{"formula": "F-covered AlN(0001) (3 F per 4 topmost Al)", "case": "surface Al atom (bonded to 3 N, and to N of the adsorbate; 1.6 Å below the adsorbate-free surface's top heavy atom; one of 2 alike) beside intact adsorbed Hf(NMe2)4, adsorbed at a surface density of 1.00 × 10¹⁴ per cm²", "xc": "PBEsol ΔSCF on r2SCAN+rVV10 geometries", "remark": "its lab check passed, but had no case like this; the slab has an unscreened polarization field; partly dissociated, with a bond stretched by over 18%; the slab's own field lowers the top's lines by roughly 0.55 eV against the substrate's; a bond of the surface opens", "Al 2p3/2 binding energy shift relative to the substrate peak [eV]": 0.03}